Computed values

Q: What does revPBE+D3(BJ) give for SnCuO2 (P4/nmm)?
A: The calculated bandgap energy is 0.00 eV.

Q: What does SCAN give for the rock-salt yttrium nitride (110) surface (Fm-3m, no. 225) (t_film = 6.9 Å)?
A: The conduction band minimum below the vacuum level is 1.75 eV.

Q: What does DFT (r2SCAN) give for V_{O}⁰ in rutile-type silica (24-atom supercell, Si-rich conditions) (remark: doubtful: it includes the strain energy of another functional's geometry)?
A: The energy of formation is 2.63 eV.

Q: What does PW91 give for Se_{P} in Li₂GaPTe (P4/mmm, no. 123) (sublattice concentration 1/5) (remark: doubtful: it includes the strain energy of another functional's geometry)?
A: The substitution energy E_sub is -0.86 eV.